First-principles data

Formula, Case, Functional, Lowest Wiberg bond index (WBI) among the W–carboxyl O bonds, WBI_max for W–O(carboxyl), Lowest W–oxo Wiberg bond index, Maximum W–O(oxo) Wiberg bond index (WBI), Tungsten–hydroxo Wiberg bond order (WBO), W–O(water) Wiberg bond order
aqueous [WO2(C2H3O2)2(OH)(H2O)]⁻, "distorted octahedral, singlet, ligand bound by 2 carboxyl O; ligand, in any protonation state: acetate", ωB97M-V/SMD//B3LYP-D4 with no outer waters, 0.32, 0.49, 1.65, 1.66, 0.86, 0.19